Simulation summary

Crystal, Symmetry, System, Theory, Remark, Surface energy [J/m2], measured
Ga4GeSb2Se, "I-4, tetragonal", (1 2 1)-oriented surface, r2SCAN meta-GGA, -, 0.64, -
Ba4OF6, "P-42m, tetragonal", (0 0 1)-oriented surface, r2SCAN meta-GGA, -, 0.37, -
TaN, P-62m, (10-11) surface, r2SCAN meta-GGA, -, 2.58, -
Ta2Be, "I4/mcm, tetragonal", (1 0 1)-oriented surface, r2SCAN meta-GGA, -, 3.05, -
Ti2Fe3Pt3, Pmmm, (001) surface, r2SCAN meta-GGA, -, 2.29, -
LaMoO4, "C2/c, monoclinic", (0 1 0)-oriented surface, r2SCAN meta-GGA, -, 0.72, -
HfPtAl, "P-62m, hexagonal", (11-21)-oriented surface, r2SCAN meta-GGA, -, 1.84, -
V2Rh5Si, "Pbam, orthorhombic", (0 4 1)-oriented surface, r2SCAN meta-GGA, -, 2.12, -
MnNi3Ga, Immm, (411) surface, r2SCAN meta-GGA, -, 2.10, -
potassium aurate, "Pmmm, orthorhombic", (0 0 1)-oriented surface, r2SCAN meta-GGA, -, 0.49, -
Ti2In, "P-3m1, trigonal", (01-12)-oriented surface, r2SCAN meta-GGA, -, 1.58, -
CdPuO4, Cmmm, (010) surface, r2SCAN meta-GGA, -, 0.52, -
ordered Hf1.5Zr0.5C, "R-3m, rhombohedral", (10-17)-oriented surface, r2SCAN meta-GGA, -, 2.44, -
Sr2Mg(CO3)3, P31c, (10-13) surface, r2SCAN meta-GGA, perhaps lowered by a distortion, 0.81, -
Mn2Fe7, P-3m1, (21-33) surface, r2SCAN meta-GGA, -, 2.25, -
wurtzite zinc telluride, -, (10-10)-oriented surface, r2SCAN+rVV10, -, 0.40, "ZnTe (F-43m): surface energy = 0.56 J/m² ((110) face, fracture energy, fracture experiments)"
Pb2TiO(SeO3)2ClF, "P21, monoclinic", (0 0 1)-oriented surface, r2SCAN+rVV10, -, 0.43, -
zinc rhodium oxide spinel, -, (1 1 1)-oriented surface, r2SCAN+rVV10, may be polar, 2.07, -
Fe7Ir, "Im-3m, cubic", (2 1 1)-oriented surface, r2SCAN meta-GGA, -, 2.63, -
phosphoryl bromide, "Pnma, orthorhombic", (0 0 1)-oriented surface, r2SCAN+rVV10, -, 0.15, -
Fe8Co2Cu, C2/m, (10-1) surface, r2SCAN meta-GGA, -, 2.39, -
GeI2Cl2, "C2/c, monoclinic", (2 0 -3)-oriented surface, r2SCAN+rVV10, -, 0.11, -
Li6PdZn2, R-3m, (11-20) surface, r2SCAN meta-GGA, -, 0.68, -
germanium ditelluride, "Ibam, orthorhombic", (1 0 0)-oriented surface, r2SCAN+rVV10, -, 0.19, -